1. Ir2 Ni4 Sr3 (space group C2/m, No. 12), iridium-193 Mössbauer spectra: DFT-r2SCAN ΔE_Q(Ir) 1.88 mm/s, EFG tensor eigenvalue V_zz for Ir 12.2 ×10²¹ V/m², η_Q(Ir) 0.09
2. Al1 Ca1 O6 Sc1 Si1 (space group C2, No. 5), conduction electrons: HSE06 + spin-orbit coupling Seebeck coefficient S at T = 900 K and doping concentration 1e+18 cm⁻³ -810 uV/K, Seebeck coefficient S at T = 900 K and doping concentration 1e+19 cm⁻³ -611 uV/K, Seebeck coefficient S at T = 900 K and doping concentration 1e+20 cm⁻³ -413 uV/K, Seebeck coefficient S at T = 900 K and doping concentration 1e+21 cm⁻³ -213 uV/K
3. Au1 Ge3 V12 (space group Pmmm, No. 47), gold-197 Mössbauer spectra: DFT-r2SCAN ΔE_Q(Au) -0.40 mm/s, EFG tensor eigenvalue V_zz for Au -3.66 ×10²¹ V/m², η_Q(Au) 0.43
4. wolframite-type MgWO4 (space group P2/c), Nb on W's site, in the growth that favours it most: r²SCAN with HSE06 band edges formation energy at the VBM for charge state 0 1.86 eV, formation energy at the VBM for charge state -1 2.98 eV
5. MnPd4Au4 (space group I4/mmm): DFT-r2SCAN EFG tensor eigenvalue V_zz for Au 6.30 ×10²¹ V/m², η_Q(Au) 0.10, magnitude of the Au quadrupole coupling constant 83.3 MHz, highest-frequency Au NQR line 41.7 MHz
6. Ca1 O12 P4 V1 (space group C2/c, No. 15), at 300 K: r²SCAN+U frequency ω at which the normalized cumulative κ_L of 100 nm grains reaches 50% 65 cm^-1, frequency ω at which the normalized cumulative κ_L of 100 nm grains reaches 90% 242 cm^-1
7. Ir1 Pt2 V3 (space group P4/mmm, No. 123), iridium-193 Mössbauer spectra: DFT-r2SCAN ΔE_Q(Ir) 1.10 mm/s, EFG tensor eigenvalue V_zz for Ir 7.16 ×10²¹ V/m², η_Q(Ir) 0.00
8. Co1 Mn2 Pt9 (space group P4/mmm, No. 123): DFT-r2SCAN EFG tensor eigenvalue V_zz for Mn 0.01 ×10²¹ V/m², EFG tensor eigenvalue V_zz for Co -3.97 ×10²¹ V/m², magnitude of the Co quadrupole coupling constant 40.3 MHz, highest-frequency Co NQR line 8.65 MHz